Task: estimate the r²SCAN+rVV10 result for a molybdenum disulfide/Bi2Te2Se van der Waals heterostructure.
Answer: interface binding energy 15.5 meV/Å^2, interlayer spacing 3.49 angstrom and interface dipole potential step 0.0743 eV

Task: estimate the r²SCAN+rVV10 with HSE06 band edges result for lead selenide (111) contacted by aluminum(111), fit 3 (remark: this method failed a lab check: a barrier's change between two metals on one substrate).
Answer: p-type Schottky barrier 0.0853 eV

Q: What does r²SCAN+rVV10 give for the tantalum dioxide (100)/zinc hexafluorostannate (01-12) interface (remark: this method failed a lab check: work of separation)?
A: The work of separation W_sep is 1.17 J/m2.

Q: What does r²SCAN+rVV10 give for Fm-3m Pt(111) on P63mc CdS(0001)A?
A: The shortest distance across the interface is 2.23 angstrom and the interfacial dipole energy is 0.139 eV.

Task: estimate the r²SCAN+rVV10 result for the chromium dioxide (100)/antimony telluride (0001) interface.
Answer: shortest distance across the interface 2.94 angstrom and interfacial dipole energy 1.37 eV

Q: What does r²SCAN+rVV10 with HSE06 band edges give for niobium iron antimonide (100) contacted by TmMg(100) (remark: this method failed a lab check: a barrier's change between two metals on one substrate; 4f levels left out)?
A: The n-type Schottky barrier is 0.402 eV and the p-type Schottky barrier is 0.854 eV.

Task: estimate the r²SCAN result for Zr6CuO (space group P-1, no. 2).
Answer: atomic volume 19.2 A^3/atom

Q: What does r²SCAN+rVV10 give for the aluminum phosphide (111)A/RbLaO2(0001) interface, fit 3?
A: The work of separation W_sep is 0.280 J/m2, the shortest distance across the interface is 3.59 angstrom and the interfacial dipole energy is 1.50 eV.